Simulation summary

r²SCAN run on orthorhombic CsEuF3 in Pnma, #62 finished: density = 5.26 g/cm³, energy above competing phases = 15 meV/atom, cohesive energy = 4.68 eV/atom, states at Fermi level = 0.07 per eV per atom
r²SCAN run on rhombohedral K2UTcO6 in R-3m, #166 finished: volume = 15.3 Å³/atom
r²SCAN run on Nb6GaSn in Pm-3 finished: largest atomic moment = 0.15 μB, magnetisation = 0.14 T, size of the spin polarisation at Fermi level = 0.0 %, lead of parallel spins over the best other order = 4 meV per magnetic atom
PBE run on tetragonal TiTaAl6 in P4/mmm, #123 finished: formation energy = -0.36 eV/atom
r2SCAN+U run on cubic RbFePtF6 in F-43m, #216 finished: volume = 15.8 Å³/atom
r2SCAN+rVV10 run on tetragonal Cs2ZrI4Cl2 in I4/mmm, #139 finished: formation energy = -1.77 eV/atom
PBE run on Be5W2N6 in P3m1 finished: volume = 8.2 Å³/atom
PBE run on CaLaCu2O4 in I-42m finished: theoretical band gap = 0.00 eV
r²SCAN run on orthorhombic Cu2NiO3 in Pmmn, #59 finished: volume = 9.7 Å³/atom
r2SCAN+rVV10 run on trigonal ScTi6Cl16 in P-3m1, #164 (remark: the magnetic order is undecided) finished: largest atomic moment = 0.72 μB, magnetisation = 0.02 T, size of the spin polarisation at Fermi level = 98 %, lead of parallel spins over the best other order = -12 meV per magnetic atom
r2SCAN+U run on Ba2BiNiO6 in Fm-3m finished: density = 7.65 g/cm³, energy above competing phases = 67 meV/atom, states at Fermi level = 0.18 per eV per atom
r²SCAN run on trigonal Ta3Mo2C4 in P-3m1, #164, spin-restricted finished: bulk modulus = 308 GPa
r2SCAN+rVV10 run on triclinic RbTlBr3 in P-1, #2 finished: formation energy = -1.17 eV/atom
r²SCAN run on trigonal potassium beryllium phosphate in P31c, #159 finished: formation energy = -2.69 eV/atom
HSE06 run on YZrI6 in P-62m finished: theoretical least direct gap = 1.66 eV
r2SCAN+U run on rhombohedral Ba5Mn3O12 in R-3m, #166 finished: largest atomic moment = 2.55 μB, magnetisation = 0.00 T, lead of parallel spins over the best other order = -1 meV per magnetic atom